DFT results

Crystal	Symmetry	Theory	Remark	Energy relative to the P-31m structure [meV/atom]
tungsten semicarbide (W2C)	Pnnm, orthorhombic	PW91	doubtful: it includes the strain energy of another functional's geometry	-9.56